Formula; Symmetry; System; Theory; Result
AlInS2Se; Cmc21; -1.5% biaxial strain in the (010) plane; HSE06+D3; "calculated minimum direct band gap 2.908 eV; energy relative to the unstrained structure 4.440 meV/atom; mean in-plane normal stress in the tension-positive convention -1.985 GPa"
Mg2Cd2S3Se; Pmm2; -; MACE-MPA-0 (machine-learned potential); E_form -1.00 eV atom⁻¹